Simulation summary

* Ca3Al3Ge2NbO14 (P321, trigonal): r2SCAN elastic constant C33 239.1 GPa, elastic constant C44 49.79 GPa, Poisson's ratio (Hill average) 0.318, longitudinal speed of sound in a polycrystal 6.628 km/s, transverse speed of sound in a polycrystal 3.423 km/s, elastic Debye temperature 495.2 K
* GaYCO (R-3m, rhombohedral), on the lattice of YAlCO: PBEsol elastic constant C33 265.6 GPa, elastic constant C44 90.48 GPa, Poisson's ratio (Hill average) 0.253, longitudinal speed of sound in a polycrystal 7.184 km/s, transverse speed of sound in a polycrystal 4.132 km/s, elastic Debye temperature 578.4 K